Computed values

MACE-MPA-0 (machine-learned potential) gives Li4Ag2ZnGa [R3m, rhombohedral] a G_VRH of 20.69 GPa, an isotropic Young's modulus in the Voigt–Reuss–Hill (VRH) scheme of 53.57 GPa, an elastic tensor component C11 of 86.40 GPa, an elastic tensor component C12 of 27.93 GPa, an elastic tensor component C13 of 17.00 GPa and an elastic tensor component C33 of 94.53 GPa.